First-principles data

Crystal	System	Functional	Remark	Result
clean Ru(0001)	reaction HfCp2Cl2 → Hf(C5H5)Cl2* + C5H5* (HfCp2Cl2 = dichlorobis(cyclopentadienyl)hafnium), surface cell area 1.01 nm²	rev-vdW-DF2//r²SCAN+rVV10	not checked against measurements	reaction energy (from the separated reactants to the adsorbed products) -3.50 eV
reaction MoHCp2* → MoCp2* + H* on Mo(321)	-	r²SCAN+rVV10//rev-vdW-DF2	this method puts whole depositions too far uphill	reaction energy (each species adsorbed separately) -0.40 eV
reaction Rh(cyclo[CCH2CH2CHCHCH2CH2CH])(Cp)* → Rh(Cp)* + cyclo[CCH2CH2CHCHCH2CH2CH]* on Rh(211)	-	r²SCAN+rVV10//rev-vdW-DF2	this method puts whole depositions too far uphill; the slab's lower magnetic state isn't used	reaction energy (each species adsorbed separately) -0.23 eV